Computed values

monoclinic NbSn$_2$Te$_4$Se$_2$ [C2/m, #12]; r2SCAN+D3(BJ); cell volume per atom: 29.3 Å^3/atom